Simulation summary

Task: estimate the PBE result for Ag2KCs3Sb2 [Pm].
Answer: min. Cs–1NN distance 3.845 Å and first-shell Cs bond distance (max.) 4.892 Å

Q: What does PBE give for layered perovskite cesium antimony bromide (+2% uniaxial strain along [1-100]) (remark: doubtful)?
A: The min. Cs–1NN distance is 4.007 Å.